According to rev-vdW-DF2, the band of the C-H stretch of CH3 bonded to N (the highest in wavenumber of 3 such; one mode per cell) at the reacting site after the step N-H* + SiMe2(NMe2)2 → N-SiMe(NMe2)2* + CH4 on β-Si3N4(0001) functionalized with NH2 at 6.0/nm² and NH at 6.0/nm² (simulation cell of 1.5 nm²) (remark: the product may have lower forms) has a mean length of the bonds involved in the stretch of 1.097 Å. According to scalar-relativistic r2SCAN, an isolated neutral Ni–Os atom pair (interaction energy as a fraction of the bare internuclear repulsion, lowest state identified) (remark: not checked against measurements) has a screening function φ(0.8 Å) of 0.0107 and a screening function φ(0.9 Å) of 0.00698. At the r2SCAN+rVV10 level, a supported Nb_4 cluster on a single layer of MoS2 (adsorption only, no surface reaction) (remark: this method missed its lab check; rests on an intact structure that is metastable against reacting with the surface) shows an energy of the heaped or upright form less the flat-lying form of -0.81 eV. At the rev-vdW-DF2//r2SCAN+rVV10 level, the reaction Hf* + 4 F* + 4 HBr(g) → Hf vacancy + HfBr4(g) + 4 HF(g) at a top Hf atom (originally bonded to already come out onto the surface, 6.3 Å from its site, and has 6 F) on F-covered monoclinic HfO2(-111), 18.3 F atoms/nm² (reconstructed surface, 1.31 nm² cell) (remark: r2SCAN+rVV10 missed its lab check on which materials etch; the surface has many rebuilt forms, and lower ones may exist; the surface is metastable, as it has a lower form) shows a ΔE_overall per atom removed of 3.12 eV. According to r2SCAN+rVV10, the reaction W(CO)5* → W(CO)4* + CO* (further dissociation; following W(CO)6 → W(CO)5* + CO*; the grafted W is bonded to three Ir of the surface) on clean Ir(111) (surface supercell of 1.02 nm²) (remark: not checked against measurements) has a ΔE_rxn of -0.47 eV and a reaction energy for forming the product at the most favourable site found of -0.63 eV. At the r2SCAN+rVV10 level, a surface Mo atom (bonded to H, O and 10 Mo; 1.1 Å below the adsorbate-free surface's top heavy atom) beside the adsorbed product of the step NH3 → NH2* + H* (NH3 dissociates at a bond to H) on Mo(110) surface with a 1/2 ML (2×1) oxygen overlayer in threefold sites (adsorbed at a surface density of 0.89 × 10¹⁴ per cm²) (remark: the product may have lower forms) shows a Mo–H bond length of 1.87 Å, a Mo–O bond length of 2.04 Å, a shortest Mo–Mo bond length of 2.64 Å and a longest Mo–Mo bond length of 3.21 Å. According to ωB97X-D3(BJ), gaseous SnMe3(SiH3)⁻ (doublet, anion of: trimethyl(silyl)tin) (remark: the ion is at best metastable) has a zero-point energy of 3.496 eV. According to ωB97M-V//ωB97X-D3(BJ), the vapor-phase elimination of atomic O from IrOCl4 to give IrCl4 (remark: not checked against measurements) has a BDE at 0 K of 2.87 eV. At the ωB97M-V//ωB97X-D3(BJ) level, gaseous RuH⁺ (quintet, cation of: ruthenium monohydride) (remark: the singlet is spin-contaminated, so the true gap may differ much; a ground state's spin is unsure) shows a singlet–quintet electronic energy gap, E(singlet) − E(quintet) of 0.23 eV. At the r2SCAN+rVV10 level, the reaction [C2H3O2]* + Ru(acac)3 → acac* + [C2H3O2]Ru(acac)2 (Ru(acac)3 = tris(acetylacetonato)ruthenium) at a full inhibitor layer of acetic acid (bound by AcOH + OH* → C2H3O2* + H2O; 3.4 per nm²), less one molecule per cell, on a-SiO2 with a surface OH coverage of 4.1 per nm² (supercell area of 1.45 nm²) (remark: not checked against measurements; crowded by its periodic images; one patch of a glass that a learned potential made; the slab has a lower form) shows an Ea from the adsorbed state of 2.25 eV. At the r2SCAN+rVV10 level, the reaction AsH3(g) → AsH2* + H* (dissociative adsorption) at the two atoms of one dimer (bare Ge and bare Ge) on Ge(001)-(2×1):Cl surface, apart from the reacting sites (surface supercell of 2.56 nm²) shows a ZPE shift of the forward reaction barrier, from the adsorbed state of -0.10 eV, a ΔZPE of the transition state relative to the separated reactants of -0.02 eV, a ΔE_ZPE of adsorption, prior to reaction of 0.08 eV and a zero-point correction to ΔE_rxn, from the separated reactants to the product of 0.05 eV. According to transition-state theory on ωB97M(2)//PBE0-D3(BJ), the gas-phase reaction Ta(NtBu)H(NMe2)2 → Ta(NtBu)(NMe2) + HNMe2 (remark: not checked against measurements; the saddle lies below the separated products) has a log10 of the HPL rate constant k∞ in s⁻¹ at 200 °C of -18.6, a log10 of the HPL rate constant k∞ in s⁻¹ at 300 °C of -12.1 and a log10 of the HPL rate constant k∞ in s⁻¹ at 400 °C of -7.6.